DFT results

DD-PBE0 on HSE06 geometries predicts that In on Hf's site in HfO2 [Pca21] (charge 0, spin 1/2, about C1 symmetry, nucleus: Hf with 7 O at 2.04 to 2.22 Å, 2.04 Å from the atom with the most spin) (remark: a lower, rearranged state exists; the electron may be partly the host's own; the isotropic part lacks core polarization) has an isotropic hyperfine coupling constant of ¹⁷⁷Hf of -23.8 MHz and a dipolar ¹⁷⁷Hf hyperfine coupling constant T (A∥ = a_iso + 2T) of 0.65 MHz.